{"compound": "Cs5Sb2Br12", "space_group": "C2/m, No. 12", "method": "r²SCAN+rVV10", "net magnetic moment [μB per atom]": 0.05}
{"compound": "IrCs2Br2F4", "space_group": "I4/mmm, No. 139", "method": "r²SCAN+rVV10", "net magnetic moment [μB per atom]": 0.11}
{"compound": "Co2LaSiC", "space_group": "Cmcm, No. 63", "method": "r2SCAN", "net magnetic moment [μB per atom]": 0.00}
{"compound": "Rb6Br5", "space_group": "C2/m, No. 12", "method": "r²SCAN+rVV10", "net magnetic moment [μB per atom]": 0.09}
{"compound": "GaNi4Pu2Si3", "space_group": "P-4m2, No. 115", "method": "r2SCAN", "net magnetic moment [μB per atom]": 0.00}
{"compound": "TiAgZn2", "space_group": "Fm-3m", "method": "r2SCAN", "net magnetic moment [μB per atom]": 0.00}
{"compound": "La5Ir2Sn", "space_group": "I4/mcm", "method": "r2SCAN", "net magnetic moment [μB per atom]": 0.05}
{"compound": "Rh3Mn2Mg", "space_group": "P4/mmm, No. 123", "method": "r2SCAN", "net magnetic moment [μB per atom]": 0.00}
{"compound": "In2Sc5Sb", "space_group": "I4/mcm, No. 140", "method": "r2SCAN", "net magnetic moment [μB per atom]": 0.29}
{"compound": "Ir4Cu3O12", "space_group": "Im-3, No. 204", "method": "r2SCAN", "net magnetic moment [μB per atom]": 0.27}
{"compound": "Ag4TiHf", "space_group": "P4/mmm, No. 123", "method": "r2SCAN", "net magnetic moment [μB per atom]": 0.07}
{"compound": "Ti2LiI6", "space_group": "P-1, No. 2", "method": "r²SCAN+U+rVV10", "net magnetic moment [μB per atom]": 0.00}
{"compound": "TlCdUCl6", "space_group": "P-31c", "method": "r²SCAN+U", "net magnetic moment [μB per atom]": 0.33}
{"compound": "Zn3CuZr2", "space_group": "Pmm2, No. 25", "method": "r2SCAN", "net magnetic moment [μB per atom]": 0.06}
{"compound": "NiSiAsO", "space_group": "P4/nmm, No. 129", "method": "r2SCAN", "net magnetic moment [μB per atom]": 0.00}
{"compound": "MgY4La15", "space_group": "P4/mmm, No. 123", "method": "r2SCAN", "net magnetic moment [μB per atom]": 0.00}
{"compound": "FeCrP", "space_group": "P21/m, No. 11", "method": "r2SCAN", "net magnetic moment [μB per atom]": 0.00}
{"compound": "CoPO4·H2O", "space_group": "C2/c", "method": "r²SCAN+U", "net magnetic moment [μB per atom]": 0.00}
{"compound": "Rb3OsO6H2", "space_group": "P21/m, No. 11", "method": "r2SCAN", "net magnetic moment [μB per atom]": 0.08}
{"compound": "ZrCo5Si3", "space_group": "P63/m", "method": "r2SCAN", "net magnetic moment [μB per atom]": 0.19}
{"compound": "TcCs6P4", "space_group": "P63mc, No. 186", "method": "r²SCAN+rVV10", "net magnetic moment [μB per atom]": 0.00}
{"compound": "Co3NiTlO8", "space_group": "C2/m, No. 12", "method": "r²SCAN+U", "net magnetic moment [μB per atom]": 0.00}
{"compound": "Ce3LaCs4S8", "space_group": "R-3m, No. 166", "method": "r²SCAN+rVV10", "net magnetic moment [μB per atom]": 0.19}
{"compound": "NpLiCsBr6", "space_group": "P-31c, No. 163", "method": "r²SCAN+U", "net magnetic moment [μB per atom]": 0.33}